Within LDA+U, SnMgO₂ (P4mm) (remark: doubtful) is found to have an average electron effective mass of 0.31 m0. Within LDA, CuAu-ordered AlGaAs₂ (uniaxial [001] strain of +1%) (remark: doubtful) is found to have an εs of 13. Ga2AlN3 (Immm) (+1% uniaxial strain along [001], other dimensions held) was studied in CHGNet 0.3.0 (machine-learned potential), where its elastic strain energy equals 0.842 meV/atom and its applied uniaxial stress (σ > 0 for tension) equals 3.077 GPa. AgY₂O₄ (I4/mmm) was studied in MACE-MPA-0 (machine-learned potential), where its incompressibility equals 146 GPa. An ultrathin sheet of GeBiSbTe₄ was studied in PBE0@PBE (remark: doubtful), where its valence band maximum below the vacuum level equals 5.1 eV. Within SevenNet-0 (machine-learned potential), ZrSiC₂ (P3m1) is found to have a softest optical mode frequency at q = 0 (negative if unstable) of 51.82 cm⁻¹. SnTe (Fm3̄m) (constrained to the GeTe lattice) was studied in PBEsol (remark: doubtful), where its average DOS within approximately ±0.2 eV of the Fermi level equals 0.132 states/eV per atom. Hf₂BiKO₆ (Pmm2) was studied in PBE, where its ΔEf equals -2.7 eV atom⁻¹.